Calculated properties

- rhombohedral SrAl2ZrO6 (space group R32), on the lattice of BaAl2ZrO6: HSE06 mean distance to the nearest neighbour 1.986 Å, mean distance from the Sr site to its 12 nearest neighbours 2.705 Å